Computed values

## Hg3STe2 (space group C2)
HSE06 results
volume: 32.1 Å³ per atom